Ir3Ni in P-6m2, neutral Ni on the Ir site (Ni_{Ir}) (next to 9 Ir and 3 Ni), 36-atom cell
functional: r2SCAN
density of states within about 0.4 eV of the Fermi energy: 1.330 states/eV per atom

Pt3NiAl4 in P4/mmm, Cu incorporated on the Pt sublattice (Cu_{Pt}) (14-fold site), 1 in 12
functional: r2SCAN+rVV10
density of states within about 0.4 eV of the Fermi energy: 0.333 states/eV per atom

ordered Hf0.125Ti0.875N in C2/m, O incorporated on the N sublattice (O_{N}) (site 2 of 4), 6.25% O
functional: PBEsol
density of states within about 0.4 eV of the Fermi energy: 0.403 states/eV per atom

NiRhAl4 in P4/mmm
functional: vdW-DF-cx
density of states within about 0.4 eV of the Fermi energy: 0.457 states/eV per atom

Pd14AuBi in P4/mmm, neutral H in an interstitial position (H_{i}), 32-atom cell
functional: HSE06
density of states within about 0.4 eV of the Fermi energy: 0.880 states/eV per atom

Sc8RuCu2 in P-1
functional: BEEF-vdW
density of states within about 0.4 eV of the Fermi energy: 0.881 states/eV per atom

Si11C in P3m1, Ge incorporated on the C sublattice (Ge_{C}), 1 in 4
functional: HSE06
density of states within about 0.4 eV of the Fermi energy: 0.056 states/eV per atom

NbV2Sn2S10 in P-3m1
functional: r2SCAN+D3(BJ)
density of states within about 0.4 eV of the Fermi energy: 0.399 states/eV per atom
near-EF spin polarization: 67.63 %
maximum local spin moment: 1.266 μ_B